DFT results

1. W2MoSi6 (space group C222), biaxial ε∥ = -2%, (001) plane: PET-OMat-S (machine-learned potential) lowest Γ-point phonon frequency excluding acoustic modes (imaginary reported as negative) 145.4 cm^-1
2. Na2TaNbO6 (space group R3), biaxial ε∥ = -0.75%, (0001) plane: PET-OMat-S (machine-learned potential) lowest Γ-point phonon frequency excluding acoustic modes (imaginary reported as negative) 132.3 cm^-1
3. PtAsF, sheet: r2SCAN meta-GGA lowest Γ-point phonon frequency excluding acoustic modes (imaginary reported as negative) 180.8 cm^-1
4. Y2ScInN4 (space group I-4m2), +4.5% biaxial (001) strain at constant perpendicular cell length: DFT (PBE) lowest Γ-point phonon frequency excluding acoustic modes (imaginary reported as negative) -173.0 cm^-1
5. Sn2GeSiO8 (space group I-4): DFT (PBEsol) lowest Γ-point phonon frequency excluding acoustic modes (imaginary reported as negative) 97.71 cm^-1, direction-averaged optical dielectric constant 4.791, zero-frequency electronic refractive index (directional average) 2.189
6. Cd2Zn2S3Se (space group P3m1): PET-OMat-S (machine-learned potential) lowest Γ-point phonon frequency excluding acoustic modes (imaginary reported as negative) 35.93 cm^-1
7. boron nitride (BN) (space group Fmm2), under 1 GPa pressure: DFT-LDA lowest Γ-point phonon frequency excluding acoustic modes (imaginary reported as negative) 748.1 cm^-1
8. germanium-IV: r2SCAN meta-GGA lowest Γ-point phonon frequency excluding acoustic modes (imaginary reported as negative) 90.45 cm^-1
9. yttrium niobate (YNbO4) (space group P-4m2): DFT (PBEsol) lowest Γ-point phonon frequency excluding acoustic modes (imaginary reported as negative) -193.5 cm^-1
10. LiInOTe (space group Pmm2): r2SCAN meta-GGA (remark: doubtful: it relaxed to a cell whose proportions differ from the given one's by over 8%) lowest Γ-point phonon frequency excluding acoustic modes (imaginary reported as negative) 58.95 cm^-1
11. In7GaPSb7 (space group Cm): PET-OMat-S (machine-learned potential) lowest Γ-point phonon frequency excluding acoustic modes (imaginary reported as negative) 26.06 cm^-1
12. SrCuOTe (space group Cmcm): DFT (PBEsol) lowest Γ-point phonon frequency excluding acoustic modes (imaginary reported as negative) -162.0 cm^-1
13. Pb3HfNb2O9 (space group Cmmm): MACE-MPA-0 (machine-learned potential) lowest Γ-point phonon frequency excluding acoustic modes (imaginary reported as negative) -60.10 cm^-1
14. WMoTe4 (space group Cm), at 2 GPa: PBE+D3(BJ) lowest Γ-point phonon frequency excluding acoustic modes (imaginary reported as negative) 73.40 cm^-1
15. NaAgCl2 (space group P3m1): DFT (PBE) lowest Γ-point phonon frequency excluding acoustic modes (imaginary reported as negative) 31.74 cm^-1
16. WVO4 (space group P21/c), spins ferromagnetic: vdW-DF-cx (remark: doubtful) lowest Γ-point phonon frequency excluding acoustic modes (imaginary reported as negative) -177.8 cm^-1
17. Sc5AlN6 (space group P31m): SevenNet-l3i5 (machine-learned potential) lowest Γ-point phonon frequency excluding acoustic modes (imaginary reported as negative) 170.3 cm^-1
18. MgPb2S2Se (space group Imm2): MACE-MPA-0 (machine-learned potential) lowest Γ-point phonon frequency excluding acoustic modes (imaginary reported as negative) -131.7 cm^-1
19. Pb2SSe, sheet, +2% in-plane uniaxial strain perpendicular to the shortest lattice vector, other dimensions fixed: PET-OMat-S (machine-learned potential) lowest Γ-point phonon frequency excluding acoustic modes (imaginary reported as negative) 37.35 cm^-1
20. FeCu2PtNi4 (space group P4mm): MACE-MPA-0 (machine-learned potential) lowest Γ-point phonon frequency excluding acoustic modes (imaginary reported as negative) 108.3 cm^-1
21. 2H-tungsten diselenide (space group P6_3/mmc): rVV10 lowest Γ-point phonon frequency excluding acoustic modes (imaginary reported as negative) 20.91 cm^-1
22. BaSb2O6 (space group P-31m), +2.4% biaxial strain in the (0001) plane: PW91 lowest Γ-point phonon frequency excluding acoustic modes (imaginary reported as negative) 86.92 cm^-1
23. CdZnSe2 (space group R3m): vdW-DF-cx lowest Γ-point phonon frequency excluding acoustic modes (imaginary reported as negative) 43.52 cm^-1
24. TiAgAl2 (space group Fm-3m): PET-OMat-S (machine-learned potential) lowest Γ-point phonon frequency excluding acoustic modes (imaginary reported as negative) 147.5 cm^-1